Calculated properties

B2 Nb1 [P6/mmm] by DFT (r2SCAN) => formation energy from the elements -0.76 eV/atom [experimental value: formation enthalpy -251.2 kJ/mol (298 K)]